LAK on r2SCAN geometries run on amorphous In2O3, In atom (bonded to 6 O at 2.13 to 2.29 Å), defect-free, quenched sample 3 (remark: such values missed their lab check, which had only other elements; a learned potential made the glass) finished: ¹¹⁵In quadrupole coupling C_Q (eQV_zz/h) = 161 MHz
HSE06 on r2SCAN geometries run on amorphous InGaZnO4 (cooled at 270 K/ps), In atom (bonded to 5 O; 3.07 Å from the defect) at an O vacancy holding two H (charge +2; as one H on metal and a hydroxyl; the missing O was bonded to 1 In, 1 Ga and 2 Zn; nearest metals Ga at 1.8 Å, Zn at 2.1 Å, In at 2.3 Å, Zn at 2.5 Å and Zn at 3.3 Å) (remark: such values missed their lab check, which had only other elements; a learned potential made the glass) finished: ¹¹⁵In quadrupole coupling C_Q (eQV_zz/h) = -146 MHz
r2SCAN run on amorphous oxide with a metal composition of In:Ga:Zn = 3:1:2, In atom (bonded to 5 O; 2.85 Å from the defect) at interstitial H (charge +1; as a hydroxyl; nearest metals Zn at 2.3 Å, Zn at 2.3 Å, Zn at 2.5 Å, In at 2.6 Å and In at 2.7 Å) (remark: such values missed their lab check, which had only other elements; a learned potential made the glass) finished: ¹¹⁵In quadrupole coupling C_Q (eQV_zz/h) = -152 MHz, electric-field-gradient (EFG) asymmetry η = 0.72
HSE06 on r2SCAN geometries run on amorphous oxide with a metal composition of In:Ga:Zn = 1:1:2, In atom (with a share of the trapped electrons; neighbours O at 2.05, 2.12, 2.22 and 2.36 Å; nearest metal In at 2.74 Å; 2.78 Å from the defect) at interstitial H (charge -1; as a hydroxyl; nearest metals Ga at 2.4 Å, In at 2.7 Å, In at 2.8 Å, Zn at 3.0 Å and In at 3.0 Å) (remark: such values missed their lab check, which had only other elements; a learned potential made the glass; it may ionize in a larger cell; metals trap two of the electrons, and in HSE06 such forms are almost never as stable as charge +1; includes a lasting rearrangement of the glass) finished: ¹¹⁵In quadrupole coupling C_Q (eQV_zz/h) = -375 MHz, electric-field-gradient (EFG) asymmetry η = 0.57
LAK on r2SCAN geometries run on amorphous In-Ga-Zn oxide (In:Ga:Zn = 10:1:1), In atom (bonded to 4 O; 2.98 Å from the defect) at an O vacancy (charge +2; the missing O was bonded to 3 In; nearest metals In at 2.3 Å, In at 2.5 Å, In at 3.0 Å, In at 3.2 Å and In at 3.5 Å) (remark: such values missed their lab check, which had only other elements; a learned potential made the glass; the sign means little, as η is near 1) finished: ¹¹⁵In quadrupole coupling C_Q (eQV_zz/h) = -217 MHz
r2SCAN run on amorphous oxide with a metal composition of In:Ga:Zn = 2:2:1, In atom (bonded to 5 O; 3.26 Å from the defect) at interstitial H (charge -1; as a hydroxyl; nearest metals Ga at 2.4 Å, In at 2.4 Å, Zn at 2.5 Å, Zn at 2.7 Å and In at 3.1 Å) (remark: such values missed their lab check, which had only other elements; a learned potential made the glass; metals trap two of the electrons, and in HSE06 such forms are almost never as stable as charge +1; includes a lasting rearrangement of the glass) finished: ¹¹⁵In quadrupole coupling C_Q (eQV_zz/h) = -295 MHz, electric-field-gradient (EFG) asymmetry η = 0.88
r2SCAN run on amorphous oxide with a metal composition of In:Ga:Zn = 5:1:6, In atom (neighbours O at 2.13, 2.18, 2.24, 2.27 and 2.27 Å; H at 1.84 Å; nearest metal Zn at 2.85 Å; 1.84 Å from the defect) at interstitial H (charge -1; as H on metal; nearest metals In at 1.8 Å, Zn at 2.2 Å, Zn at 2.5 Å, Zn at 3.2 Å and In at 3.3 Å) (remark: such values missed their lab check, which had only other elements; a learned potential made the glass; usually not the lowest form at this charge) finished: ¹¹⁵In quadrupole coupling C_Q (eQV_zz/h) = -250 MHz, electric-field-gradient (EFG) asymmetry η = 0.49
r2SCAN with semicore states run on amorphous oxide with a metal composition of In:Ga:Zn = 2:1:1, In atom (bonded to 5 O at 2.07 to 2.30 Å), defect-free, quenched sample 3 (remark: such values missed their lab check, which had only other elements; a learned potential made the glass) finished: ¹¹⁵In quadrupole coupling C_Q (eQV_zz/h) = -206 MHz
HSE06 on r2SCAN geometries run on amorphous oxide with a metal composition of In:Ga:Zn = 5:1:3, In atom (with a share of the trapped electrons; neighbours O at 2.16, 2.21, 2.33, 2.34 and 2.46 Å; nearest metal In at 2.84 Å; 3.48 Å from the defect) at interstitial H (charge -1; as a hydroxyl; nearest metals Zn at 2.5 Å, Zn at 2.6 Å, Zn at 2.6 Å, In at 2.9 Å and In at 2.9 Å) (remark: such values missed their lab check, which had only other elements; a learned potential made the glass; metals trap two of the electrons, and in HSE06 such forms are almost never as stable as charge +1; includes a lasting rearrangement of the glass) finished: ¹¹⁵In quadrupole coupling C_Q (eQV_zz/h) = 245 MHz, electric-field-gradient (EFG) asymmetry η = 0.61
HSE06 on r2SCAN geometries run on amorphous oxide with a metal composition of In:Ga:Zn = 3:1:1, In atom (bonded to 6 O; 2.74 Å from the defect) at interstitial H (charge -1; as a hydroxyl; nearest metals In at 2.5 Å, In at 2.6 Å, In at 2.7 Å, Zn at 2.8 Å and In at 2.8 Å) (remark: such values missed their lab check, which had only other elements; a learned potential made the glass; metals trap two of the electrons, and in HSE06 such forms are almost never as stable as charge +1; includes a lasting rearrangement of the glass) finished: ¹¹⁵In quadrupole coupling C_Q (eQV_zz/h) = 131 MHz
LAK on r2SCAN geometries run on indium gallium oxide (amorphous, 1 In per 2 Ga), In atom (bonded to 5 O; 1.91 Å from the defect) at an O vacancy (charge +2; the missing O was bonded to 1 In and 2 Ga; nearest metals In at 1.9 Å, Ga at 2.0 Å, Ga at 2.1 Å, In at 3.3 Å and In at 3.4 Å) (remark: such values missed their lab check, which had only other elements; a learned potential made the glass; includes a lasting rearrangement of the glass; the sign means little, as η is near 1) finished: ¹¹⁵In quadrupole coupling C_Q (eQV_zz/h) = -301 MHz
LAK on r2SCAN geometries run on amorphous oxide with a metal composition of In:Ga:Zn = 4:2:3, In atom (with a share of the trapped electrons; neighbours O at 2.11, 2.18, 2.21 and 2.38 Å; nearest metal Ga at 2.76 Å; 3.03 Å from the defect) at interstitial H (charge -1; as a hydroxyl; nearest metals Zn at 2.7 Å, Ga at 2.7 Å, Zn at 2.7 Å, In at 2.8 Å and In at 3.0 Å) (remark: such values missed their lab check, which had only other elements; a learned potential made the glass; metals trap two of the electrons, and in HSE06 such forms are almost never as stable as charge +1; includes a lasting rearrangement of the glass; the sign means little, as η is near 1) finished: ¹¹⁵In quadrupole coupling C_Q (eQV_zz/h) = -219 MHz, electric-field-gradient (EFG) asymmetry η = 0.94
HSE06 on r2SCAN geometries run on amorphous oxide with a metal composition of In:Ga:Zn = 2:1:2, In atom (bonded to 5 O at 2.06 to 2.21 Å), defect-free, quenched sample 2 (remark: such values missed their lab check, which had only other elements; a learned potential made the glass) finished: ¹¹⁵In quadrupole coupling C_Q (eQV_zz/h) = 123 MHz
LAK on r2SCAN geometries run on indium gallium oxide (amorphous, 1 In per 1 Ga), In atom (bonded to 6 O at 2.17 to 2.30 Å), defect-free, quenched sample 2 (remark: such values missed their lab check, which had only other elements; a learned potential made the glass) finished: ¹¹⁵In quadrupole coupling C_Q (eQV_zz/h) = 189 MHz
r2SCAN run on amorphous oxide with a metal composition of In:Ga:Zn = 3:2:1, In atom (bonded to 5 O; 3.66 Å from the defect) at an O vacancy (charge 0; the missing O was bonded to 2 In, 1 Ga and 1 Zn; nearest metals Zn at 1.7 Å, Ga at 1.7 Å, In at 2.6 Å, In at 3.0 Å and In at 3.7 Å) (remark: such values missed their lab check, which had only other elements; a learned potential made the glass) finished: ¹¹⁵In quadrupole coupling C_Q (eQV_zz/h) = 135 MHz, electric-field-gradient (EFG) asymmetry η = 0.59
r2SCAN with semicore states run on amorphous oxide with a metal composition of In:Ga:Zn = 4:1:1, In atom (bonded to 4 O at 2.02 to 2.12 Å), defect-free, quenched sample 1 (remark: such values missed their lab check, which had only other elements; a learned potential made the glass) finished: ¹¹⁵In quadrupole coupling C_Q (eQV_zz/h) = 219 MHz